First-principles data

According to r²SCAN+rVV10, the (001) Ba₂HgO₂Cl₂ surface in C2/m, #12 has an electron affinity E_ea calculated with a semilocal XC functional of 1.79 eV and a semilocal ionization energy of 5.72 eV.
According to r²SCAN, against HSE06's band edges, antimony at the silicon position (SbSi) in X2-Y₂SiO₅ in C2/c, #15 has an E_C − E_D of 3.06 eV, an acceptor energy level E_A measured from the top of the valence band of 3.45 eV, a deepest defect level measured from the nearest band edge of 3.06 eV, a defect emission peak energy of 1.97 eV and a classical capture barrier of 0.69 eV.
At the DFT (r2SCAN) level, Sr₂FeReO₆ in I4/m, #87 shows a mass density of 6.98 g cm⁻³, a formation energy with respect to competing phases of -32 meV/atom, an atomisation energy per atom of 5.71 eV per atom and a DOS at the Fermi level of 0.26 per eV per atom.
At the the study of a defect (r²SCAN, against HSE06's band edges, with one trapped carrier's self-interaction removed) level, copper at the beryllium position (CuBe) in Be₄Te₃Se in P-4m2, #115 shows a defect formation energy at mid-gap under the most favorable growth conditions of 0.04 eV.
According to r²SCAN+rVV10, K2Dy4Cu4S9 in C2/m (remark: another defect is cheaper) has a ΔE for the lowest-energy site swap of two unlike atoms of 2.14 eV.
According to DFT (r2SCAN), BaUO4 in Pbcm has an optical permittivity ε_opt of 4.39, a lowest zone-center optical phonon frequency of 56 1/cm and a highest zone-centre vibrational frequency including the LO shift of 812 1/cm.
According to DFT (r2SCAN), LaCoGe in P4/nmm, #129 has a magnetic moment of 0.00 μ_B/atom.
At the optB86b-vdW level, the (101) surface of TiTe3 in P21/m shows a work function Φ of 4.82 eV.
According to r²SCAN+rVV10, BaGe₇P₁₂ in R-3, #148 has a ΔE_f of 0.00 eV per atom.
At the DFT (r2SCAN) level, NaY(SeO₄)₂ in I-4, #82 shows an ionisation energy of a hydrogen-like donor of 112.57 meV, a hydrogenic donor radius of 6.5 Å and a static relative permittivity ε_r screening a point charge of 10.4.
At the DFT (r2SCAN) level, the (100) ScZr₃N surface in Pm-3m, #221 (remark: on the ScZr side of (100), next to Sc and Zr) shows a dissociative chemisorption energy of H₂ with fragments on neighbouring sites at the r²SCAN level of -1.72 eV.
At the DFT (r2SCAN) level, Ni₇VS₁₆ in R-3, #148 (remark: the magnetic order is undecided) shows a magnetic moment of 0.04 μ_B/atom.
At the hybrid DFT (HSE06) level, Ga₂GeTe in I-42d, #122 shows a calculated band gap of 0.96 eV.
According to r²SCANh, In₂₄Al₇BN₃₂ in P1, #1 has a magnetic moment of 0.00 μ_B/atom.
According to r²SCAN+D3, BiTeSe₄ in P2/m, #10 has a magnetic moment of 0.00 μ_B/atom.
At the DFT (r2SCAN) level, Mg₃WO₆ in R3, #146 shows a ΔE_f of -2.76 eV per atom.